| compound | space group | method | result |
|---|---|---|---|
| C₁₄H₁₄N₄O₇ | P2₁ | r²SCAN+rVV10 | electron mass (along b) 2.2 m_e; electron mass (along a) 4.6 m_e |
| lanthanum copper palladium oxide La₂CuPdO₆ | R3̄ | DFT-r2SCAN | site moments (Cu) 0.68 μB; site moments (Pd) -0.08 μB; site moments (O) 0.07 μB |